B₂CO₅ (space group Cmc2₁) by HSE06 hybrid DFT => calculated Eg (direct) 9.72 eV
MnSi (space group Pm-3m), no spin by r2SCAN meta-GGA => E_f -0.11 eV atom⁻¹; vs measured: MnSi (P213): formation enthalpy = -14.48 kcal/mol (298 K)